First-principles data

| compound | space group | case | method | remark | result |
|---|---|---|---|---|---|
| Pb adatom on Cu(110) | - | - | transition-state theory on r2SCAN+rVV10 | this method missed its lab check on barriers | hop frequency per pathway in the second easiest direction at 25 °C 1.1e-06 s⁻¹; hop frequency per pathway in the second easiest direction at 100 °C 0.0049 s⁻¹; hop frequency per pathway in the second easiest direction at 250 °C 70 s⁻¹; hop frequency per pathway in the second easiest direction at 400 °C 14000 s⁻¹ |
| layered hexagonal (held flat) GaN with In on 8.33% of the cation sites | - | clamped to the wurtzite phase's (0001) plane at 0% biaxial strain, one quasi-random Ga44In4N48 cell | r2SCAN+rVV10 | - | volume/cation 22.81 Å^3; lattice parameter ratio c/a 1.598; in-plane film stress, averaged over the two in-plane directions (tensile > 0) -18.0 GPa |
| clean (0001) surface of β-Si₃N₄ | - | Cl atom (in Cl4Si2; bonded to Si) of reacted Si2Cl6 (split into Cl4Si2 (on N and Si) and 2 × Cl (on Si)), surface concentration Γ = 0.67 nm⁻² | PBEsol ΔSCF on r2SCAN+rVV10 geometries | not checked against measurements; the surface is metastable, as it has a lower form; other products may be lower | Cl 2p3/2 core-level shift (CLS) from the line of Cl bound to Si in gas-phase Si₂Cl₆ -0.80 eV |
| F adsorbed on clean Nb(110), coverage 4.3 nm⁻² | - | 0.92 nm^2 surface supercell | r2SCAN+rVV10 | - | total number of ruptured back bonds in the cell 0 |
| amorphous In-Zn mixed oxide with a molar In-to-Zn ratio of 1:2 | - | O atom (bonded to 2 In and 2 Zn; 2.60 Å from the defect) at an O vacancy holding two H (charge 0; as two H on metals; the missing O was bonded to 1 In and 3 Zn; nearest metals Zn at 1.8 Å, In at 1.8 Å, Zn at 2.2 Å, Zn at 2.7 Å and In at 3.2 Å) | r2SCAN | such values missed their lab check; a learned potential made the glass | ¹⁷O quadrupole coupling C_Q (eQV_zz/h) -1.59 MHz; electric field gradient asymmetry parameter 0.62 |
| H-terminated Ge(111) (one H per top Ge atom) with 7.2 H per nm² replaced by F | - | 1.25 nm^2 surface supercell | r2SCAN+rVV10 | - | total number of ruptured back bonds in the cell 0 |
| zinc-blende ZnS | F-43m | sulfur vacancy, charge 0, atom: Zn with 3 S at 2.26 Å, 2.7 Å from the defect | PBEsol ΔSCF on r2SCAN geometries | such values missed their lab check, which had only other elements | ΔBE(Zn 2p) vs. defect-free bulk 0.53 eV |
| intermediate in the aqueous oxidation of the Si-Si bond of SiF3-SiH2CH3 (a cluster model of carbon-doped silicon) by HO2⁻ | - | 3 further explicit waters, etchant at 1 mol/L, multistep oxidation; at this point: adduct | B3LYP-D4/C-PCM | - | Si-Si bond distance (bond to the leaving group) 2.364 Å; Si–O distance to the incoming group 1.779 Å; ∠(new bond, bond to LG) 85 ° |
| anatase-type TiO₂ doped with 1 Ti-site W and 2 O-site N per 16 formula units | - | most stable configuration found, fully relaxed, Pm symmetry, ideal anatase axes, a ≤ b | PBEsol | the same calculation in PBEsol on the r2SCAN+rVV10 structure missed its lab check | high-frequency dielectric constant along a 6.97; high-frequency dielectric constant along b 7.25; ε∞ along c 6.47 |
| (0001)-cut slab of B4 (wurtzite, P63mc) GaN with 6 cationic layers and vacuum on both sides | - | adsorption of OH⁻ at the positive polar face and H⁺ at the opposite face, each at an areal density of 2 per 35 Å², 2×2 cell | r2SCAN+rVV10 | not checked against measurements | bond length averaged over cation layer 1 counting inward from the face toward which the polarization points 1.983 Å; bond length averaged over cation layer 2 counting inward from the face toward which the polarization points 1.935 Å; bond length averaged over cation layer 3 counting inward from the face toward which the polarization points 1.940 Å; bond length averaged over cation layer 4 counting inward from the face toward which the polarization points 1.940 Å; bond length averaged over cation layer 5 counting inward from the face toward which the polarization points 1.939 Å; bond length averaged over cation layer 6 counting inward from the face toward which the polarization points 1.923 Å |
| (111) face of bare nickel | - | ordered monolayer of the alcohol C4H10O (R-OH → RO* + ½ H2, R = butyl), 2-molecule cell, 5.5 molecules/nm² | rev-vdW-DF2 | this kind of calculation missed its lab check; such tilts were far too large | mean tilt angle θ of the tails relative to the surface normal 27.5 ° |
| NiAl | Pm-3m | atomic oxygen adsorbed on the (110) surface, unreconstructed, with the step along [1-11], on the vicinal (5 4 -1) surface with terraces 10.5 Å wide, one O per 9.9 Å of step, with O at the step, bonded to 1 Al of the terrace, 1 Ni of the terrace and 1 Ni of the step's foot | PBEsol | not checked against measurements; on a coarse k-mesh; may be a saddle | energy above the most favorable binding site at the step 1.13 eV |